Calculated properties

cubic ScPdAuAl [F-43m]; r2SCAN meta-GGA; real part of the dielectric constant at a wavelength of 633 nm -7.8; imaginary part of the dielectric function at 633 nm 6.1
tetragonal Rb2SbBr5 [I4mm]; HSE06 hybrid DFT; calculated energy band gap 3.4 eV
Ag4CdGe2S7 [Cc]; r2SCAN meta-GGA; Pugh's ratio B/G 3.59; longitudinal sound velocity 3.90 km/s; sound velocity vT (shear mode) 1.76 km/s; Debye velocity 1.98 km/s; Debye temperature TD 209 K; κ_min 0.52 W/m·K
rhombohedral Na2BaPbBr6 [R3]; r2SCAN+rVV10; E(VB) − E(VB−1) 0.46 eV
BiSn5Te4 [I4/mmm]; r2SCAN+rVV10; ⟨q_Bader⟩(Bi) -0.26 e; ⟨q_Bader⟩(Sn) 0.59 e; ⟨q_Bader⟩(Te) -0.67 e
orthorhombic Dy3Zn11 [Immm]; r2SCAN meta-GGA; ε2^inter(3 eV) 13; ε2^inter(5 eV) 8.6
orthorhombic KLiPaS3 [Cmcm]; r2SCAN shifted to the HSE06 gap; calculated absorption edge offset above Eg 0.05 eV; optical absorption edge at 10 μm⁻¹ (direct transitions only) 4.95 eV; optical absorption coefficient for vertical transitions at a wavelength of 589 nm 0.00 per μm; theoretical maximum power conversion efficiency of a 0.5 μm thick solar cell from direct absorption 10.4 %
Au2Zn [Immm]; r2SCAN meta-GGA; real part of the dielectric constant at a wavelength of 633 nm -17; imaginary part of the dielectric function at 633 nm 8.5
tetragonal Nb2WRh [P4/mmm]; r2SCAN meta-GGA; elastic shear modulus 73.9 GPa; tensile modulus 201 GPa; Poisson's ratio ν 0.36; mass density 12 g/cc; bulk modulus 236 GPa; universal anisotropy 0.10
triclinic C11H9Cl2N3O [P-1]; HSE06 hybrid DFT; calculated energy band gap 4.4 eV
tetragonal BaRh4Ge6 [I-42m]; r2SCAN meta-GGA; real part of the dielectric constant at a wavelength of 633 nm 14; imaginary part of the dielectric function at 633 nm 20
CsBiHgTe3 [Cmcm]; r2SCAN+rVV10; calculated minimum direct energy gap 0.81 eV; calculated band gap with SOC 0.25 eV